Simulation summary

crystal, space group, functional, remark, ω_max(Γ) [cm-1]
Li2 Sn2 Te3, #166, r2SCAN meta-GGA, without LO-TO splitting, 287
F1 H1 Li2, #26, r2SCAN meta-GGA, without LO-TO splitting, 1039